DFT results

1. stannite Cu₂HgSiTe₄ (space group I4̄2m, #121): r2SCAN stiffness matrix element C33 70.93 GPa, stiffness matrix element C44 33.46 GPa, isotropic Poisson ratio (VRH) 0.304, polycrystalline longitudinal sound velocity 3.656 km s⁻¹, shear sound speed (polycrystalline) 1.940 km s⁻¹, Debye characteristic temperature from elastic data 212.5 K
2. BaLaAu₂Zn₂ (space group P3̄m1, #164): PBEsol stiffness matrix element C33 59.37 GPa, stiffness matrix element C44 17.62 GPa, direction-averaged Drude plasma frequency 4.140 eV, in-plane Drude plasma frequency 4.699 eV, unscreened plasma frequency along c 2.694 eV, direction-averaged ρλ 16.82 10⁻¹⁶ Ω m²
3. ordered PbSi₀.₂₅Ge₀.₇₅ (space group P3m1, #156): PBEsol stiffness matrix element C33 80.42 GPa, stiffness matrix element C44 15.53 GPa, isotropic Poisson ratio (VRH) 0.306, polycrystalline longitudinal sound velocity 3.082 km s⁻¹, shear sound speed (polycrystalline) 1.628 km s⁻¹, Debye characteristic temperature from elastic data 172.5 K
4. IrRh₂Al₃ (space group P4/mmm, #123): HSE06 stiffness matrix element C33 395.0 GPa, stiffness matrix element C44 125.4 GPa, isotropic Poisson ratio (VRH) 0.269, polycrystalline longitudinal sound velocity 6.291 km s⁻¹, shear sound speed (polycrystalline) 3.536 km s⁻¹, Debye characteristic temperature from elastic data 496.4 K